Simulation summary

With PET-OMat, harmonic, on a structure that the potential relaxed and DFT didn't, we obtain for La₆VN (P2₁/m, monoclinic) a lowest optical phonon at Γ (negative if imaginary) by a learned potential of 16 cm⁻¹, a highest phonon at Γ without the LO shift by a learned potential of 618 cm⁻¹, a lowest phonon among the waves that double the cell (negative if imaginary) by a learned potential of 8 cm⁻¹, a most imaginary phonon (negative, or 0 if there is none) by a learned potential of 0 cm⁻¹, a top of the phonon spectrum by a learned potential of 645 cm⁻¹ and a mean phonon frequency by a learned potential of 141 cm⁻¹. With PET-OMat, harmonic, on a structure that the potential relaxed and DFT didn't, we obtain for Pt₃AgO (Pm, monoclinic) a lowest optical phonon at Γ (negative if imaginary) by a learned potential of 7 cm⁻¹, a highest phonon at Γ without the LO shift by a learned potential of 652 cm⁻¹, a lowest phonon among the waves that double the cell (negative if imaginary) by a learned potential of 3 cm⁻¹, a most imaginary phonon (negative, or 0 if there is none) by a learned potential of 0 cm⁻¹, a top of the phonon spectrum by a learned potential of 656 cm⁻¹ and a mean phonon frequency by a learned potential of 190 cm⁻¹. Calculations on Ti₂MnFeRuCu (P4/nmm, tetragonal) with PET-OMat, harmonic, on a structure that the potential relaxed and DFT didn't yield a lowest optical phonon at Γ (negative if imaginary) by a learned potential of 15 cm⁻¹, a highest phonon at Γ without the LO shift by a learned potential of 355 cm⁻¹, a lowest phonon among the waves that double the cell (negative if imaginary) by a learned potential of -35 cm⁻¹, a most imaginary phonon (negative, or 0 if there is none) by a learned potential of -35 cm⁻¹ and a top of the phonon spectrum by a learned potential of 357 cm⁻¹. With PET-MAD, harmonic, on a structure that the potential relaxed and DFT didn't, we obtain for Y₂ZnAs₂Se (R3m, rhombohedral) a lowest optical phonon at Γ (negative if imaginary) by a learned potential of 65 cm⁻¹, a highest phonon at Γ without the LO shift by a learned potential of 232 cm⁻¹, a lowest phonon among the waves that double the cell (negative if imaginary) by a learned potential of 28 cm⁻¹, a most imaginary phonon (negative, or 0 if there is none) by a learned potential of 0 cm⁻¹, a top of the phonon spectrum by a learned potential of 241 cm⁻¹ and a mean phonon frequency by a learned potential of 143 cm⁻¹. Calculations on CoRhZrTe6 (Cm) with PET-MAD, harmonic, on a structure that the potential relaxed and DFT didn't yield a lowest optical phonon at Γ (negative if imaginary) by a learned potential of 55 cm⁻¹, a highest phonon at Γ without the LO shift by a learned potential of 229 cm⁻¹, a lowest phonon among the waves that double the cell (negative if imaginary) by a learned potential of 18 cm⁻¹, a most imaginary phonon (negative, or 0 if there is none) by a learned potential of 0 cm⁻¹, a top of the phonon spectrum by a learned potential of 230 cm⁻¹ and a mean phonon frequency by a learned potential of 130 cm⁻¹. With PET-MAD, harmonic, on a structure that the potential relaxed and DFT didn't, we obtain for Y₂TaO₅ (P-1, triclinic) a lowest optical phonon at Γ (negative if imaginary) by a learned potential of 82 cm⁻¹, a highest phonon at Γ without the LO shift by a learned potential of 823 cm⁻¹, a lowest phonon among the waves that double the cell (negative if imaginary) by a learned potential of 51 cm⁻¹, a most imaginary phonon (negative, or 0 if there is none) by a learned potential of 0 cm⁻¹, a top of the phonon spectrum by a learned potential of 825 cm⁻¹ and a mean phonon frequency by a learned potential of 340 cm⁻¹. Calculations on MgZrAs₂Se₆ (P-3m1, trigonal) with PET-MAD, harmonic, on a structure that the potential relaxed and DFT didn't yield a lowest optical phonon at Γ (negative if imaginary) by a learned potential of 13 cm⁻¹, a highest phonon at Γ without the LO shift by a learned potential of 271 cm⁻¹, a lowest phonon among the waves that double the cell (negative if imaginary) by a learned potential of 8 cm⁻¹, a most imaginary phonon (negative, or 0 if there is none) by a learned potential of 0 cm⁻¹, a top of the phonon spectrum by a learned potential of 271 cm⁻¹ and a mean phonon frequency by a learned potential of 132 cm⁻¹. Calculations on Pd2HfTaSe6 (C2/m) with PET-MAD, harmonic, on a structure that the potential relaxed and DFT didn't yield a lowest optical phonon at Γ (negative if imaginary) by a learned potential of -4 cm⁻¹, a highest phonon at Γ without the LO shift by a learned potential of 263 cm⁻¹, a lowest phonon among the waves that double the cell (negative if imaginary) by a learned potential of -3 cm⁻¹ and a top of the phonon spectrum by a learned potential of 263 cm⁻¹.